Task: estimate the hybrid DFT (HSE06) result for AcAs (space group Pm-3m, No. 221).
Answer: calculated band-gap energy 0.00 eV

Q: What does hybrid DFT (HSE06) give for RuGdO3 (space group Pnma, No. 62)?
A: The calculated band-gap energy is 1.73 eV.

Q: What does hybrid DFT (HSE06) give for Be7C2N2 (space group P-4m2, No. 115)?
A: The calculated band-gap energy is 2.77 eV.

Task: estimate the hybrid DFT (HSE06) result for PtF2 (space group P2_1/c, No. 14).
Answer: calculated band-gap energy 1.95 eV

Q: What does hybrid DFT (HSE06) give for Al3FeZnCu2Te8 (space group P-42_1m, No. 113)?
A: The calculated band-gap energy is 0.99 eV.

Q: What does r²SCAN+rVV10 give for SeO (space group P3121)?
A: The calculated band-gap energy is 1.51 eV.

Q: What does DFT (r2SCAN) give for Ga3LuO6 (space group I4_1/acd, No. 142)?
A: The calculated band-gap energy is 3.07 eV.

Task: estimate the HSE06+D3 result for In2Tl4TeSe4 (space group Cmc2_1, No. 36).
Answer: calculated band-gap energy 1.54 eV

Q: What does HSE06 with spin-orbit coupling give for CdTe (space group Pnma, No. 62)?
A: The calculated band-gap energy is 1.37 eV.
As measured, CdTe (F-43m) has a band gap of 1.44 eV (298 K).

Task: estimate the hybrid DFT (HSE06) result for Cs3Sb2Br6Cl3 (space group P-3m1, No. 164).
Answer: calculated band-gap energy 2.55 eV

Task: estimate the HSE06+D3 result for Rh2Te6O15 (space group R-3, No. 148).
Answer: calculated band-gap energy 1.89 eV

Q: What does hybrid DFT (HSE06) give for Ba2NaBrO6 (space group Fm-3m, No. 225)?
A: The calculated band-gap energy is 2.78 eV.